Calculations on F on N's site next to Mn on Ga's site in wurtzite GaN [P63mc] (charge +2, spin 2, about Cs symmetry, nucleus: Ga with 4 N at 1.93 to 1.97 Å, 3.02 Å from the atom with the most spin, mean of 2 alike) with DD-PBE0 on HSE06 geometries (remark: the isotropic part lacks core polarization) yield a Fermi contact term for ⁶⁹Ga of 13.0 MHz and a b(⁶⁹Ga) (axial hf term, A∥ = a + 2b) of 1.19 MHz.

Calculations on a H interstitial defect neighboring a substitutional Be impurity at the Ga site in monoclinic Ga₂O₃ (charge +1, spin 1/2, on the Ga site with 4 O at a mean 1.84 Å, about C1 symmetry, nucleus: Ga with 4 O at 1.82 to 1.87 Å, 3.36 Å from the atom with the most spin) with HSE06 (remark: the isotropic part lacks core polarization) yield a Fermi contact term for ⁶⁹Ga of -26.1 MHz and a b(⁶⁹Ga) (axial hf term, A∥ = a + 2b) of 0.45 MHz.